First-principles data

ilmenite sodium bismuthate(V) by r2SCAN meta-GGA → shear modulus 32 GPa, Young's modulus 82 GPa
CaVO<sub>2</sub> [R-3m] by r2SCAN meta-GGA → shear modulus 97 GPa, Young's modulus 241 GPa
Cu2ZnSiSe4 [Pmn21] by r2SCAN meta-GGA → shear modulus 31 GPa, Young's modulus 82 GPa
BaGdCl<sub>5</sub> [C2/c] by r2SCAN meta-GGA → shear modulus 16 GPa, Young's modulus 43 GPa